Simulation summary

| Crystal | Symmetry | System | Theory | Remark | Electron band mass [m0] |
|---|---|---|---|---|---|
| Ba2O6TiZr | No. 123 | [001] axis strained by +4.5%, remaining dimensions unchanged | DFT-PBEsol | doubtful | 0.66 |